First-principles data

* α-cristobalite SiO2(101) surface with 4.9 single silanol groups/nm², reaction O-H* + Ta(OMe)5 → O-Ta(OMe)4* + MeOH (first ligand exchange), 1.63 nm² cell: RPBE//r2SCAN+rVV10 (remark: r2SCAN+rVV10 missed its lab check on barriers) activation barrier (from the adsorbed state) 0.09 eV, transition-state energy (relative to the separated reactants) 0.33 eV, reverse barrier (from the adsorbed products) 0.66 eV, overall barrier (largest rise from any state to a later one, desorption included) 0.33 eV